unsupported 4-cation-layer (001) slab cleaved from ferroelectric o-HfO₂ (Pca21), polar axis c, with 2 H2O taken up on each face per 26 Å² cell | r2SCAN+rVV10 (remark: not checked against measurements; it may have no barrier to the lower form; only metastable) | layer-averaged bond length for cation layer 1 (layer 1 at the positive polar face) 2.123 Å | layer-averaged bond length for cation layer 2 (layer 1 at the positive polar face) 2.123 Å | layer-averaged bond length for cation layer 3 (layer 1 at the positive polar face) 2.114 Å | layer-averaged bond length for cation layer 4 (layer 1 at the positive polar face) 2.120 Å
unsupported 8-cation-layer (101) slab cleaved from ferroelectric o-ZrO₂ (Pca21), polar axis c, with 3 × (O added as a peroxide) on each face per 37 Å² cell | r2SCAN+rVV10 (remark: not checked against measurements) | layer-averaged bond length for cation layer 1 (layer 1 at the positive polar face) 2.151 Å | layer-averaged bond length for cation layer 2 (layer 1 at the positive polar face) 2.150 Å | layer-averaged bond length for cation layer 3 (layer 1 at the positive polar face) 2.134 Å | layer-averaged bond length for cation layer 4 (layer 1 at the positive polar face) 2.120 Å | layer-averaged bond length for cation layer 5 (layer 1 at the positive polar face) 2.132 Å | layer-averaged bond length for cation layer 6 (layer 1 at the positive polar face) 2.156 Å
slab model of the monoclinic Hf₀.₅Zr₀.₅O₂ (1̄01) surface (P21/c, free-standing, 8 cation layers), Hf and Zr in alternate planes, with 3 × (O replaced by 2 F) on each face per 35 Å² cell | r2SCAN+rVV10 (remark: not checked against measurements) | layer-averaged bond length for cation layer 1 (layer 1 outermost, both faces averaged) 2.039 Å | layer-averaged bond length for cation layer 2 (layer 1 outermost, both faces averaged) 2.144 Å | layer-averaged bond length for cation layer 3 (layer 1 outermost, both faces averaged) 2.133 Å | layer-averaged bond length for cation layer 4 (layer 1 outermost, both faces averaged) 2.134 Å